Computed values

FePd3Cu (Cmcm), (001) surface, 7.7 Å film / PET-OMat-S (machine-learned potential) / E_surf 1.6 J/m^2
BaTiF5 (C2/c), neutral F vacancy (site 2 of 3), 42-atom cell / PBEsol / net spin magnetic moment per cell 7 Bohr magnetons / largest local spin magnetic moment μ_spin 1.005 Bohr magnetons
In3S6Sc (P2_1/m) / HSE06 / average volume per atom 21 A^3/atom
(11-20)-oriented AlInLa surface (P-6m2), 4.8 Å slab / AM05 (remark: doubtful: it includes the strain energy of another functional's geometry) / E_surf 1.2 J/m^2
(110)-oriented CoFe5Ni4 surface (P4/m), 7.9 Å slab / PBEsol / N(E) within ~0.2 eV of E_F 0.974 states/eV per atom / spin polarisation near the Fermi level -57.66 % / largest local spin magnetic moment μ_spin 2.979 Bohr magnetons
Cu2HgSnTe4 (I-42m), Mn incorporated on the Hg sublattice (Mn_{Hg}), substitution level 1/4 / PBEsol / net spin magnetic moment per cell 4.991 Bohr magnetons / largest local spin magnetic moment μ_spin 4.155 Bohr magnetons
HfTaAl4 (F-43m), neutral Ta vacancy, 24-atom cell / HSE06 / N(E) within ~0.4 eV of E_F 0.400 states/eV per atom
Zn4SnGeO8 (I-4m2) / SOGGA / computed largest energy gap near the Fermi level 0.874 eV / computed highest occupied to lowest unoccupied eigenvalue gap 0.874 eV
Mo2S8TaW (Imm2) / MACE-MPA-0 (machine-learned potential) (remark: doubtful: it includes the strain energy of another functional's geometry) / ΔE_f -0.9 eV atom⁻¹
Mg4NiRh (I422), neutral Ni on the Mg site (Ni_{Mg}), vs. pure elements, 24 atoms/cell / PBEsol / E_form 1.1 eV
LuNi (Pnma) / MACE-MPA-0 (machine-learned potential) / average volume per atom 19 A^3/atom
InGa4P5 (R3m) / PBEsol / lattice parameter a 3.905 Å / unit-cell parameter c 48.00 Å
(010)-oriented Pb3S2Sn2Te3 surface (Cm), 4.4 Å slab / LDA / ionization energy 4.9 eV
Cd4Hg2SeTe5 (P3m1), neutral Cd-on-Hg antisite (next to 1 Se and 3 Te), 36-atom cell, from the pure elements / PBEsol / E_form -0.5 eV
ordered K0.25Na1.75O (Imm2) / DD-RSH-CAM / computed E_gap 3.6 eV
Pt2S10Sn3 (C2/m), Cl incorporated on the S sublattice (Cl_{S}) (site 1 of 5), substitution level 1/30 / rVV10 / ΔE_sub -0.3 eV
(110)-oriented RhV2W surface (P4/mmm), 4.3 Å slab / HSE06 / workfunction 4.4 eV
B2Ta3 (P4/mbm), Nb incorporated on the Ta sublattice (Nb_{Ta}) (12-fold site), substitution level 1/24 / r2SCAN / N(E) within ~0.4 eV of E_F 0.263 states/eV per atom
(110)-oriented Fe5Pd4Pt surface (P4/mmm), 7.6 Å slab / HISS / computed E_gap 0.0 eV
(11-20)-oriented Ag2CaSe2 surface (P-3m1), 4.3 Å slab / HSE06 / ionization energy 5.4 eV
CFeLa2Zn (P4/mmm), Ga incorporated on the Zn sublattice (Ga_{Zn}), substitution level 1/6 / PBEsol (remark: doubtful) / spin polarisation near the Fermi level -3.70 %
Y2Pt3AgGe4 (P-4m2), neutral Pt-on-Y antisite, 30-atom cell, from the pure elements / PBEsol / E_form 4.0 eV
As7Re3 (Im-3m), Ge incorporated on the As sublattice (Ge_{As}) (next to 1 As and 3 Re), substitution level 1/28 / r2SCAN / ΔE_sub -0.6 eV
Cl6Cs2LiRh (P-3m1), neutral O in an interstitial position (O_{i}), vs. pure elements, 30 atoms/cell / HSE06 / E_form 0.8 eV